As vacancy with added H near the interface of Al2O3 on cation-terminated In0.5Ga0.5As(001), depth 7.9 Å in In0.5Ga0.5As from interface 1, upper cation-terminated In0.5Ga0.5As(001)/Al2O3 interface by HSE06 hybrid DFT (remark: one site in one model; this method missed its lab check) -> transition level above valence band of In0.5Ga0.5As (+2/0) 0.13 eV